DFT results

Crystal & Symmetry & Case & Theory & Result \\
\hline
AuIn$_{2}$Sn$_{2}$Sb & R$\bar{3}$m, no. 166 & (10$\bar{1}$0) facet, 9.2 Å thick & r²SCAN & work function Φ 4.31 eV \\
Sb$_{2}$SeTe$_{2}$ & P$\bar{1}$, no. 2 & 2D sheet, 1L nanosheet & rev-vdW-DF2 & E$_{f}$ -0.11 eV/atom \\
Ag$_{4}$Zn & C2/m, no. 12 & Mg-on-Zn substitution (Mg$_{Zn}$), 1/7 substitution & PET-MAD-S 1.6 (machine-learned potential) & substitution energy -0.41 eV \\
RuRh$_{2}$Pd & R$\bar{3}$m, no. 166 & - & GGA-PBEsol & density of states N(E) averaged over approximately E$_{F}$ ± 0.2 eV 1.017 states/eV per atom; mean Fermi velocity ⟨v$_{F}$⟩ 5.049 10⁵ m/s; Voigt–Reuss–Hill shear modulus 144.8 GPa; Young's modulus E in the Hill approximation 370.1 GPa; elastic tensor component C$_{11}$ 524.0 GPa; elastic tensor component C$_{12}$ 182.0 GPa \\